DFT results

PBE0 run on KNb3O8 in Cmcm finished: maximum phonon frequency at Γ with the non-analytical term correction = 1031 1/cm
revPBE+D3 run on NaNO2 in Imm2 finished: maximum phonon frequency at Γ with the non-analytical term correction = 1319 1/cm
r²SCAN+U, harmonic run on Sc3CrO6 in R-3 (remark: with Born charges and ε∞ in PBEsol+U) finished: maximum phonon frequency at Γ with the non-analytical term correction = 721 1/cm
r²SCAN+rVV10 run on rock-salt EuS (remark: the same as without the splitting, since it is a metal in r²SCAN+rVV10) finished: maximum phonon frequency at Γ with the non-analytical term correction = 206 1/cm [expt.: zone-centre LO phonon = 266.5 cm⁻¹ (cubic, IR measurement)]
r²SCAN0 run on α-KHF2 in I4/mcm finished: maximum phonon frequency at Γ with the non-analytical term correction = 1688 1/cm
PBE+U run on monoclinic perovskite BiMnO3 in C2/c, No. 15 finished: maximum phonon frequency at Γ with the non-analytical term correction = 581 1/cm
rev-vdW-DF2 run on 1T-TiSe2 (remark: the same as without the splitting, since it is a metal in rev-vdW-DF2) finished: maximum phonon frequency at Γ with the non-analytical term correction = 295 1/cm
PBE run on RbCoF3 in Pm-3m, No. 221 finished: maximum phonon frequency at Γ with the non-analytical term correction = 412 1/cm
RPBE run on zinc-blende ZnS in F-43m, No. 216 finished: maximum phonon frequency at Γ with the non-analytical term correction = 318 1/cm, LO(Γ) frequency = 318 1/cm [expt.: zone-centre LO phonon = 43.2 meV (cubic)]
r²SCAN+D4 run on YAG (Y3Al5O12) in Ia-3d, No. 230 finished: maximum phonon frequency at Γ with the non-analytical term correction = 874 1/cm
BLYP run on rock-salt LaS in Fm-3m, No. 225 (remark: the same as without the splitting, since it is a metal in BLYP) finished: maximum phonon frequency at Γ with the non-analytical term correction = 232 1/cm
RPBE run on beta-K2SO4 finished: maximum phonon frequency at Γ with the non-analytical term correction = 1116 1/cm
r²SCAN, harmonic run on cubic SiP2O7 in Pa-3, No. 205 finished: maximum phonon frequency at Γ with the non-analytical term correction = 1362 1/cm
r²SCAN+U, harmonic run on layered LiCoO2 finished: maximum phonon frequency at Γ with the non-analytical term correction = 712 1/cm
PBE+D3 run on orthorhombic WTe2 (remark: the same as without the splitting, since it is a metal in PBE+D3) finished: maximum phonon frequency at Γ with the non-analytical term correction = 234 1/cm
r²SCANh run on Rb2ZrF6 in P-3m1, No. 164 finished: maximum phonon frequency at Γ with the non-analytical term correction = 589 1/cm
r2SCAN run on scheelite CaWO4 finished: maximum phonon frequency at Γ with the non-analytical term correction = 925 1/cm
RPBE run on WOCl4 in I4, No. 79 finished: maximum phonon frequency at Γ with the non-analytical term correction = 1009 1/cm
r²SCAN, harmonic run on tenorite (CuO) (remark: with Born charges and ε∞ in PBEsol+U) finished: maximum phonon frequency at Γ with the non-analytical term correction = 616 1/cm
r²SCANh run on zinc-blende GaAs in F-43m finished: maximum phonon frequency at Γ with the non-analytical term correction = 292 1/cm, LO(Γ) frequency = 292 1/cm [expt.: zone-centre LO phonon = 292 cm⁻¹ (298 K, low electron density limit, Raman scattering)]
BLYP run on tetragonal spinel ZnMn2O4 finished: maximum phonon frequency at Γ with the non-analytical term correction = 651 1/cm
B3LYP run on beta-Cs2SO4 finished: maximum phonon frequency at Γ with the non-analytical term correction = 1143 1/cm
r²SCAN+D4 run on Na2Ti3O7 in P21/m finished: maximum phonon frequency at Γ with the non-analytical term correction = 961 1/cm
PET-OMat, harmonic, on a structure that the potential relaxed and DFT didn't run on hexagonal close-packed Zn (remark: the same as without the splitting, since it has no polar mode) finished: maximum phonon frequency at Γ with the non-analytical term correction = 170 1/cm
r²SCAN+D3 run on ZrS3 in P21/m, No. 11 finished: maximum phonon frequency at Γ with the non-analytical term correction = 541 1/cm
MS2 run on Ti2InC in P63/mmc, No. 194 (remark: the same as without the splitting, since it is a metal in MS2) finished: maximum phonon frequency at Γ with the non-analytical term correction = 647 1/cm
rev-vdW-DF2 run on TiN (remark: the same as without the splitting, since it is a metal in rev-vdW-DF2) finished: maximum phonon frequency at Γ with the non-analytical term correction = 526 1/cm
r²SCAN0 run on frankdicksonite (BaF2) finished: maximum phonon frequency at Γ with the non-analytical term correction = 348 1/cm, LO(Γ) frequency = 348 1/cm [expt.: zone-centre LO phonon = 326 cm⁻¹ (fluorite, 298 K)]
r2SCAN run on wulfenite (PbMoO4) in I41/a, No. 88 finished: maximum phonon frequency at Γ with the non-analytical term correction = 896 1/cm
PBEsol, harmonic, on the crystal relaxed again in that run on Be in P63/mmc, No. 194 (remark: the same as without the splitting, since it has no polar mode) finished: maximum phonon frequency at Γ with the non-analytical term correction = 698 1/cm
HSEsol run on inverse spinel NiFe2O4 in Imma, No. 74 finished: maximum phonon frequency at Γ with the non-analytical term correction = 731 1/cm
rev-vdW-DF2 run on 312 MAX phase Ti3GeC2 (remark: the same as without the splitting, since it is a metal in rev-vdW-DF2) finished: maximum phonon frequency at Γ with the non-analytical term correction = 667 1/cm